Simulation summary

normal As–As bond in the vicinity of the In0.5Ga0.5As(001)/Al2O3 interface (In0.5Ga0.5As with As termination), 1.2 Å into the In0.5Ga0.5As from interface 1, the upper As-terminated (001) face of In0.5Ga0.5As against Al2O3, total charge 0, reaction: among the atoms of As-As + NH3, a step that breaks As-Al, O-Al and N-H and forms As-H by r2SCAN+rVV10 (remark: one path at one site in one model; the products have a lower arrangement; not checked against measurements) → energy of the final state relative to the neutral site alone and NH3 in the gas -0.27 eV